Calculated properties

wurtzite Ga0.75Sc0.25N containing 12.5 at.% lanthanum relative to total cations, fully relaxed, single Ga30Sc12La6N48 SQS by HSE06 (remark: not checked against measurements) → longitudinal sound velocity v33^D 6.57 km s⁻¹